Simulation summary

We ran DD-r2SCANH on BeCO3 (Ama2) and found that its calculated band gap is 10.91 eV.

When HfW2O6 (P42/mnm) (no spin) is calculated with DFT (r2SCAN), the calculated band gap is 0.00 eV.

When FeOsCl8 (P2/c) is calculated with r2SCAN+U+rVV10, the volume is 24.1 A^3/atom.

When Cs2CuVS4 (Fddd) is calculated with r2SCAN+rVV10, the average electron effective mass is 3.00 mₑ.